DFT results

NaTl-type ZnLi [Fd3̄m]
functional: r2SCAN + SOC
remark: not checked against measurements
spin-summed Fermi surface area: 36.0 Å⁻²
average Fermi velocity: 11.3 ×10⁵ m/s
density of states at the Fermi level: 0.293 states/(eV atom)

electron attachment to an isolated RhF(NH₂) molecule with dissociation into neutral RhF and the NH₂⁻ anion
functional: B2GP-PLYP-D3(BJ)//ωB97X-D3(BJ)
remark: not checked against measurements; a ground state's spin is unsure
minimum energy thermochemically required for the reaction at 0 K: 2.12 eV